First-principles data

tetragonal Mg4CdS5 [I-4m2] by TASK → calculated E_g^dir − E_g (TASK) 0.00 eV
Be2Ge2Sb3P [C2] by TASK → calculated E_g^dir − E_g (TASK) 0.41 eV
orthorhombic RaCaMgAs2 [Cmc21] by TASK → calculated E_g^dir − E_g (TASK) 0.11 eV
rhombohedral AgAlGeO4 [R3c] by TASK → calculated E_g^dir − E_g (TASK) 0.00 eV
trigonal MgHgSeS [P3m1] by TASK → calculated E_g^dir − E_g (TASK) 0.00 eV
tetragonal Cu4TiS4 [I-42m] by TASK → calculated E_g^dir − E_g (TASK) 0.29 eV
tetragonal ZnGaAlS4 [I-4] by TASK → calculated E_g^dir − E_g (TASK) 0.29 eV
rhombohedral HgGa4Sb4Te [R3m] by TASK → calculated E_g^dir − E_g (TASK) 0.00 eV
MgCdSeS [P3m1] by TASK → calculated E_g^dir − E_g (TASK) 0.00 eV
monoclinic SnV4O12 [C2] by TASK → calculated E_g^dir − E_g (TASK) 0.06 eV
triclinic Ca4TiN4 [P-1] by TASK → calculated E_g^dir − E_g (TASK) 0.07 eV
orthorhombic Al2SnO4 [Ama2] by TASK → calculated E_g^dir − E_g (TASK) 0.02 eV
orthorhombic AgZnInSe3 [C2221] by TASK → calculated E_g^dir − E_g (TASK) 0.00 eV
gamma-GaSe [R3m] by TASK → calculated E_g^dir − E_g (TASK) 0.05 eV
triclinic Ag4TeS5 [P-1] by TASK → calculated E_g^dir − E_g (TASK) 0.25 eV
AlN by TASK → calculated E_g^dir − E_g (TASK) 0.00 eV
monoclinic Cu2B2TeS3 [C2] by TASK → calculated E_g^dir − E_g (TASK) 0.00 eV
cubic LiSiB [F-43m] by TASK → calculated E_g^dir − E_g (TASK) 2.56 eV
trigonal Ag2GaAlO4 [P-3m1] by TASK → calculated E_g^dir − E_g (TASK) 1.21 eV
rhombohedral Zn3Al2Te6 [R3] by TASK → calculated E_g^dir − E_g (TASK) 0.00 eV
Cu3VSe4 [P-43m] by TASK → calculated E_g^dir − E_g (TASK) 0.31 eV
tetragonal Ag2CdSiS4 [I-42m] by TASK → calculated E_g^dir − E_g (TASK) 0.14 eV
rhombohedral Sb2Se2S [R-3m] by TASK → calculated E_g^dir − E_g (TASK) 0.00 eV
AsHS2 [Pna21] by TASK → calculated E_g^dir − E_g (TASK) 0.17 eV